DFT results

Crystal	System	Method	Remark	Result
HfO2 in the amorphous state	one Ar atom, at one cell's bottleneck, in a ring of 5 Hf and 5 O atoms, centred 1.43 Å from the nearest atom of the undisturbed glass, closest contact Ar to O 2.46 Å	r2SCAN+rVV10	a learned potential made the glass; bonds of the glass change	length of the activated jump 3.3 angstrom; largest net host-atom displacement for the hop across the barrier 1.4 angstrom; single-hop migration barrier from the shallower site (coarser settings) 0.24 eV; barrier height of that single hop above the lower of its two minima, at coarser numerical settings 2.57 eV
Si0.5Ge0.5(100)-(2×1):Cl (one Cl per dimer atom)	etch step (*Ge)2(*SiCl)GeCl + HCl(g) → (*Ge)(*SiCl)GeCl2 + *GeH (HCl breaking the Ge-Ge back bond), at the Ge that starts bonded to Cl at 2.16, Ge at 2.44, Ge at 2.45 and Si at 2.47 Å, whose 2.45 Å bond breaks, 1.22 nm² cell	transition-state theory on r2SCAN+rVV10	this method missed its lab check on barriers; a lower path may exist; one random arrangement of the alloy	log10(r/s⁻¹) for barrier crossing per vacant site from the gas at 1 Torr and 25 °C -23.0; log10(r/s⁻¹) for barrier crossing per vacant site from the gas at 1 Torr and 250 °C -11.9; log10(r/s⁻¹) for barrier crossing per vacant site from the gas at 1 Torr and 600 °C -5.9; log10 of the elementary-step rate constant in s⁻¹ from the adsorbed state at T = 25 °C -16.9; log10 of the elementary-step rate constant in s⁻¹ from the adsorbed state at T = 250 °C -4.9
CHC(CH)NCH adsorbed on Si-terminated CoSi2(111)	-	RPBE//rev-vdW-DF2	the same calculation in rev-vdW-DF2 missed its lab check	formation energy relative to CH4(g), NH3(g) and H2(g) 7.46 eV
diffusion of the Co self-interstitial along the coincidence interface of B20 CoSi(001) with two sheets of graphene	matched at 4:15 surface cells, rotated by 15°, graphene strained by 0.8% and -3%	RPBE+D4	the same calculation in r2SCAN missed its lab check; an idealized interface; its dispersion energy is unsure; not relaxed in its magnetic state; the interface was relaxed in a higher electronic state	migration barrier Em, [100] direction 1.64 eV